Calculated properties

Task: estimate the DFT-PBEsol result for TaW (Pmm2, orthorhombic) (remark: doubtful: the average over energy may be far from the value at the Fermi level itself, and can even change the other way).
Answer: average DOS within approximately ±0.2 eV of the Fermi level 0.899 states/eV per atom